{"formula": "BaTbAgTe3", "sg": "Cmcm", "case": "at 300 K", "xc": "r²SCAN+rVV10", "median free path (heat carriers) [nm]": 22, "median speed (heat carriers) [km/s]": 1.6, "median lifetime (heat carriers) [ps]": 14}
{"formula": "Sr2MnO4 (strontium manganese oxide)", "sg": "I4/mmm", "case": "T/K = 300", "xc": "r²SCAN+U", "median free path (heat carriers) [nm]": 45, "median speed (heat carriers) [km/s]": 3.6, "median lifetime (heat carriers) [ps]": 12}
{"formula": "LiSr2Fe2N3", "sg": "C2/c", "case": "at 600 K", "xc": "r²SCAN", "median free path (heat carriers) [nm]": 13, "median speed (heat carriers) [km/s]": 2.9, "median lifetime (heat carriers) [ps]": 4.2}
{"formula": "ordered Hg0.5Zn0.5S", "sg": "Pmn21", "case": "T/K = 300", "xc": "r²SCAN", "median free path (heat carriers) [nm]": 13, "median speed (heat carriers) [km/s]": 1.6, "median lifetime (heat carriers) [ps]": 6.8}
{"formula": "ordered In0.5Ga0.5As", "sg": "I-42d", "case": "T/K = 300", "xc": "r²SCAN+rVV10", "median free path (heat carriers) [nm]": 270, "median speed (heat carriers) [km/s]": 2.4, "median lifetime (heat carriers) [ps]": 100}
{"formula": "Ba2AlSbSe5", "sg": "Cmc21", "case": "at 300 K", "xc": "r²SCAN+rVV10", "median free path (heat carriers) [nm]": 7.3, "median speed (heat carriers) [km/s]": 1.6, "median lifetime (heat carriers) [ps]": 4.7}
{"formula": "potassium cuprate(III) (KCuO2)", "sg": "Cmcm", "case": "T/K = 600", "xc": "r²SCAN", "median free path (heat carriers) [nm]": 3.2, "median speed (heat carriers) [km/s]": 3.6, "median lifetime (heat carriers) [ps]": 0.74}
{"formula": "AuTe2S", "sg": "P-1", "case": "T/K = 300", "xc": "r²SCAN+rVV10", "median free path (heat carriers) [nm]": 10, "median speed (heat carriers) [km/s]": 1.3, "median lifetime (heat carriers) [ps]": 7.2}
{"formula": "Ca5Ge3O11", "sg": "P-1", "case": "T/K = 300", "xc": "r²SCAN", "median free path (heat carriers) [nm]": 11, "median speed (heat carriers) [km/s]": 3.0, "median lifetime (heat carriers) [ps]": 3.4}
{"formula": "BaSm2PdO5 (barium samarium palladium oxide)", "sg": "P4/mbm", "case": "T/K = 600", "xc": "r²SCAN", "median free path (heat carriers) [nm]": 4.9, "median speed (heat carriers) [km/s]": 2.5, "median lifetime (heat carriers) [ps]": 2.2}
{"formula": "chromium(III) oxide (Cr2O3)", "sg": "R-3c", "case": "T/K = 600", "xc": "r²SCAN+U", "median free path (heat carriers) [nm]": 40, "median speed (heat carriers) [km/s]": 4.4, "median lifetime (heat carriers) [ps]": 8.5}
{"formula": "PtGe2Te2S2", "sg": "C2/m", "case": "T/K = 300", "xc": "r²SCAN+rVV10", "median free path (heat carriers) [nm]": 82, "median speed (heat carriers) [km/s]": 2.0, "median lifetime (heat carriers) [ps]": 39}
{"formula": "1T-hafnium disulfide", "case": "T/K = 600", "xc": "r²SCAN+rVV10", "median free path (heat carriers) [nm]": 40, "median speed (heat carriers) [km/s]": 3.1, "median lifetime (heat carriers) [ps]": 12}
{"formula": "Nd2SnS5", "sg": "Pbam", "case": "at 600 K", "xc": "r²SCAN", "median free path (heat carriers) [nm]": 6.1, "median speed (heat carriers) [km/s]": 2.2, "median lifetime (heat carriers) [ps]": 2.8}
{"formula": "Ba3WO6", "sg": "P-1", "case": "at 300 K", "xc": "r²SCAN", "median free path (heat carriers) [nm]": 6.9, "median speed (heat carriers) [km/s]": 2.1, "median lifetime (heat carriers) [ps]": 3.3}
{"formula": "BaSr2Bi2", "sg": "P-3m1", "case": "at 600 K", "xc": "r²SCAN+rVV10", "median free path (heat carriers) [nm]": 12, "median speed (heat carriers) [km/s]": 1.7, "median lifetime (heat carriers) [ps]": 6.5}
{"formula": "Ca5MgSe6", "sg": "C2/m", "case": "at 600 K", "xc": "r²SCAN+rVV10", "median free path (heat carriers) [nm]": 18, "median speed (heat carriers) [km/s]": 2.6, "median lifetime (heat carriers) [ps]": 6.9}
{"formula": "α-aluminum oxide", "case": "T/K = 300", "xc": "r²SCAN", "median free path (heat carriers) [nm]": 49, "median speed (heat carriers) [km/s]": 6.1, "median lifetime (heat carriers) [ps]": 6.7}
{"formula": "tetragonal LaVO4", "sg": "I41/amd", "case": "at 600 K", "xc": "r²SCAN", "median free path (heat carriers) [nm]": 16, "median speed (heat carriers) [km/s]": 3.4, "median lifetime (heat carriers) [ps]": 4.5}
{"formula": "Cu3TaSe3S", "sg": "R3m", "case": "T/K = 300", "xc": "r²SCAN", "median free path (heat carriers) [nm]": 100, "median speed (heat carriers) [km/s]": 1.8, "median lifetime (heat carriers) [ps]": 50}
{"formula": "RbHoO2 (rubidium holmium oxide)", "sg": "R-3m", "case": "T/K = 600", "xc": "r²SCAN", "median free path (heat carriers) [nm]": 8.6, "median speed (heat carriers) [km/s]": 2.5, "median lifetime (heat carriers) [ps]": 3.6}
{"formula": "V2Fe3Ge2 (vanadium iron germanide)", "sg": "R3m", "case": "T/K = 600", "xc": "r²SCAN", "median free path (heat carriers) [nm]": 20, "median speed (heat carriers) [km/s]": 3.5, "median lifetime (heat carriers) [ps]": 5.2}
{"formula": "MgNi2O3 (magnesium nickel oxide)", "sg": "P-3m1", "case": "T/K = 600", "xc": "r²SCAN+U", "median free path (heat carriers) [nm]": 20, "median speed (heat carriers) [km/s]": 4.0, "median lifetime (heat carriers) [ps]": 4.3}
{"formula": "Ti-Ru-Ir-Ga compound TiRuIrGa", "sg": "F-43m", "case": "T/K = 300", "xc": "r²SCAN", "median free path (heat carriers) [nm]": 44, "median speed (heat carriers) [km/s]": 2.7, "median lifetime (heat carriers) [ps]": 16}